DFT results

a single F atom on a freestanding 1H-WSe$_2$ monolayer with one Se vacancy in the top surface (where it lands from above) was studied in r2SCAN+rVV10, where its vertical height above the monolayer's mid-plane equals 1.29 Å, its atoms-in-molecules (Bader) charge of the fluorine atom equals -0.73 e, its magnetic moment in the PAW sphere of F equals 0.04 μ_B, its shortest distance between the guest F and the W atoms of the sheet equals 2.15 Å, its maximum displacement magnitude u$_{max}$ among sheet atoms equals 0.25 Å and its net spin magnetic moment μ$_s$ equals 1 μ_B. Within r2SCAN+rVV10, a single Cl atom on a freestanding 1H-MoS$_2$ monolayer with one S vacancy in the top surface (where it lands from above) is found to have a vertical height above the monolayer's mid-plane of 1.77 Å, an atoms-in-molecules (Bader) charge of the chlorine atom of -0.53 e, a magnetic moment in the PAW sphere of Cl of 0.07 μ_B, a shortest distance between the guest Cl and the Mo atoms of the sheet of 2.49 Å, a maximum displacement magnitude u$_{max}$ among sheet atoms of 0.17 Å and a net spin magnetic moment μ$_s$ of 1 μ_B. Within r2SCAN+rVV10, Zn adatom on a free-standing 1T-PtS$_2$ monolayer containing a single top-layer S vacancy (where it lands from above) (remark: this method missed its lab check) is found to have a h above the central plane of the sheet of 1.34 Å.